LaIrSi3 (space group I4mm), (100) surface, 4.3 Å film; PBE; E_vac − EF: 4.11 eV
ordered MoSe0.5Te1.5 (space group P3m1), V_Se^0, relative to the pure elements, supercell of 24 atoms; LDA (remark: doubtful: it includes the strain energy of another functional's geometry); E_f: 3.69 eV
ferroelectric LN (space group R3c), V_Li^0, relative to the pure elements, supercell of 40 atoms; PBE; E_f: 5.04 eV
Pb4SnTe5 (space group C2/m); MACE-MPA-0 (machine-learned potential); heat of formation: -0.41 eV/atom
Ti2ZrCN2 (space group P3m1); r²SCAN; cell length a: 3.116 Å; lattice parameter c: 7.602 Å
rubidium hexafluorostannate(IV) (space group P-3m1), (10-10) surface, 5.4 Å thick film; PBE; CBM depth below vacuum: 1.79 eV
aluminium niobate (space group Pbcn), Hg_Al, substituted fraction x = 1/8; PET-OMat-S (machine-learned potential); energy of substitution: 9.23 eV
HfPtSe3Te (space group P3m1), Y_Hf, substituted fraction x = 1/4; PBE+D3(BJ); cell length a: 3.848 Å; lattice parameter c: 11.11 Å; average distance from the impurity site to the 6 nearest atoms: 2.807 Å; change in cell volume per atom: 0.350 %
ordered LiMg0.5Zn0.5Ag2 (space group R-3m), Li_Mg^0, relative to the pure elements, supercell of 32 atoms; MACE-MPA-0 (machine-learned potential); E_f: 0.04 eV
gallium(III) arsenide, film, in (10-10) orientation,, ca. 10 Å thick, outermost arsenic exchanged for antimony; PBE; ionization energy: 3.98 eV
copper, (001) surface, 10.7 Å thick film; r²SCAN; specific surface energy: 1.75 J/m^2; vs lab value: Cu (Fm-3m): mean surface energy = 1.65 J/m²
ordered Si0.5Ge0.5 (space group Cm), V_Si^0 (site 6 of 6), supercell size: 36 atoms, chemical potential limit: Ge-rich; PBEsol; E_f: 3.27 eV
Rb2GeS3 (space group C2/m), Br_S (site 1 of 3), 16.7% Br-doped; PBEsol0; calculated occupied-unoccupied gap: 1.618 eV; total spin moment per cell: 1 Bohr magnetons; max. atomic spin moment ms: 0.251 Bohr magnetons
vanadium disilicide, film, in (001) orientation,, ca. 10 Å thick, outermost vanadium exchanged for hafnium; rVV10; E_vac − EF: 3.53 eV
ordered NaMgSb0.5As0.5 (space group Pmma); PBEsol; cell length a: 6.374 Å; cell length b: 6.350 Å; lattice parameter c: 7.384 Å; mass per unit volume: 3.236 g cm⁻³; mean NN distance: 2.848 Å; minimum nearest-neighbour distance: 2.690 Å
rocksalt zinc(II) oxide; HSE06@PBE; calculated direct band gap: 3.867 eV; vs lab value: ZnO (wurtzite, P63mc): band gap = 3.2 eV